Simulation summary

CCSD(T)//ωB97X-D3(BJ) gives the GaF(OH) + F⁻ channel of DEA to gaseous GaF2(OH) (remark: not checked against measurements) a reaction threshold energy from thermochemistry at 0 K of 2.00 eV.